crystal & symmetry & system & functional & remark & result \\
\hline
Al2InGaTeSe3 & Pm & - & r2SCAN+D3(BJ) & doubtful: it includes the strain energy of another functional's geometry & formation energy from the elements -0.6 eV atom⁻¹ \\
orthorhombic Ba₂PbSrO₄ & Cmmm & - & r2SCAN+rVV10 & doubtful & hole eff. mass (directional harmonic avg.) 0.836 m0 \\
cubic ScTiIrCo & F4̄3m & neutral Sc antisite on the Ir site (ScIr), pure-element reservoirs, 32-atom supercell & GAM & doubtful: it includes the strain energy of another functional's geometry & formation energy 3.4 eV \\
orthorhombic Ti₆CrMnIr₄ & Amm2 & - & PET-OMat-S (machine-learned potential) & - & formation energy from the elements -0.7 eV atom⁻¹ \\
rhombohedral MgSc₄RuGa₂ & R3̄m & - & HISS & - & mean density of states in a window of roughly ±0.4 eV centred on EF 0.332 states/eV per atom \\
triclinic VO₂ & P1̄ & - & HSEsol & - & largest single-site spin moment (m_max) 1.542 μB \\
Y3RhPd2InSn2 & Amm2 & (110) surface, 7.1 Å film & r2SCAN+SOC & doubtful: it includes the strain energy of another functional's geometry & surface energy 1.4 J m⁻² \\
orthorhombic Sr₂SnO₄ & Cmce & In dopant on a Sn site (InSn), 1-in-4 replacement & DFT (r2SCAN) & - & total spin magnetic moment of the cell 1 μB; largest single-site spin moment (m_max) 0.224 μB \\
orthorhombic SrCaMg₂Ag₄ & Pmm2 & - & DFT (r2SCAN) & - & average bond length from Mg to its 6 closest atoms 2.817 Å \\
orthorhombic Ta₃Mo₂Rh & Cmmm & - & DFT-PBEsol & - & elastic Debye temperature θD 362.2 K \\
monoclinic Ir₇Rh₃ & C2/m & (0 1 0) surface, 3.8 Å thick film & DFT (LDA) & - & electron work function 5.4 eV \\
rhombohedral ScO & R3̄m & - & MACE-MPA-0+D3(BJ) (machine-learned potential) & - & formation energy from the elements -3.0 eV atom⁻¹ \\
In2Te5 & P1 & Si substituting for In (site 2 of 2), 1 in 8 & r2SCAN+rVV10 & doubtful: it includes the strain energy of another functional's geometry & substitution energy E_sub 1.8 eV \\
monoclinic Fe₃Co₄Ni₅ & P2/m & - & TM & - & mean density of states in a window of roughly ±0.4 eV centred on EF 0.742 states/eV per atom; degree of spin polarisation around EF -52.50 %; largest single-site spin moment (m_max) 2.801 μB \\
trigonal KNiRhCl₆ & P312 & neutral Rh self-interstitial (Rhᵢ), pure-element reservoirs, 27-atom supercell & MACE-MPA-0 (machine-learned potential) & - & formation energy 1.9 eV \\
ZrTi6Sn3Si & R3m & - & OFR2 & - & cell volume per atom 18 Å^3/atom \\
tetragonal Nb₄CrN₅ & I4/m & (1 0 0) surface, 10.3 Å thick film & r2SCAN+rVV10 & - & degree of spin polarisation around EF 13.93 %; largest single-site spin moment (m_max) 2.975 μB \\
monoclinic In₃Al₃N₅As & Cm & - & BLYP & - & mean density of states in a window of roughly ±0.4 eV centred on EF 0.080 states/eV per atom \\
orthorhombic Zn₄SSe₂Te & Amm2 & Hg dopant on a Zn site (HgZn) (next to 2 Se and 2 Te), 1-in-16 replacement & DFT (r2SCAN) & - & substitution energy E_sub 1.4 eV \\
tetragonal Ti₂WCu & P4/mmm & - & DFT-PBEsol & - & mean density of states in a window of roughly ±0.2 eV centred on EF 0.952 states/eV per atom; average vF 3.351 10⁵ m/s; Hill-averaged shear modulus GH 59.67 GPa; E_VRH 159.7 GPa; C11 245.7 GPa; C12 154.8 GPa \\
MnPt2Ni9 & - & (0001) film, about 12 Å thick ({111} on the underlying cubic axes) & PBEsol+DMFT & - & maximum long-time d-shell magnetic moment in the paramagnetic phase 3.769 μB; max. instantaneous d moment 3.881 μB \\
orthorhombic Y₃Ir & Pnma & (1 0 0) surface, 10.7 Å thick film & DFT (LDA) & - & electron work function 2.6 eV \\
monoclinic Be₁₂Ti & C2/m & neutral Ti antisite on the Be site (TiBe) (12-fold site), 26-atom supercell & DFT (r2SCAN) & - & average nearest-neighbor outward relaxation at the defect site 0.200 Å; max. displacement of host atoms 0.808 Å \\
orthorhombic SnPtS₂Te₂ & Imm2 & - & PET-OMat-S (machine-learned potential) & - & compression modulus 30 GPa \\